DFT results

VMn3S4 [No. 166] | HSE06 | theoretical Eg: 2.22 eV
ZnS [P6422] | r2SCAN | theoretical Eg: 2.15 eV [measured: ZnS (cubic, F-43m): band gap 3.68 eV (298 K)]
TaAlO4 [No. 12] | r²SCANh | theoretical Eg: 5.58 eV
Al3ScC3 [No. 194] | r2SCAN | theoretical Eg: 0.29 eV
Ga2BiLaO6 [No. 36] | r2SCAN | theoretical Eg: 3.65 eV
Ru4Nd3Ge13 [No. 223] | r2SCAN (remark: 4f levels left out) | theoretical Eg: 0.00 eV
Be7Cu16PbGe7SiTe32 [No. 1] | HSEsol | theoretical Eg: 0.80 eV
Al2Si34C35O [No. 25] | r2SCAN | theoretical Eg: 1.60 eV